DFT results

- AgMgCa6 (I4/mmm): DFT (r2SCAN) NN Ca–Ag separation 3.31 angstrom, NN Ca–Mg separation 3.31 angstrom, Ca–Ca nearest-neighbor distance 3.79 angstrom
- Ag5CsCl8 (P-1): r²SCAN+rVV10 NN Ag–Cl separation 2.50 angstrom, NN Cs–Cl separation 3.53 angstrom
- MoPb2RbF8 (P2/m): r²SCAN+U NN Mo–F separation 2.07 angstrom, NN Pb–F separation 2.41 angstrom, NN Rb–F separation 2.71 angstrom
- K2CuH2F8 (P21/c): DFT (r2SCAN) NN H–F separation 0.98 angstrom, NN Cu–F separation 1.76 angstrom, NN K–F separation 2.72 angstrom